Computed values

1. platinum dialuminide/silicon(110) interface: r²SCAN specific interfacial energy 0.94 J/m²
2. rhodium dioxide/gallium nitride (000-1) interface: r²SCAN specific interfacial energy -1.59 J/m²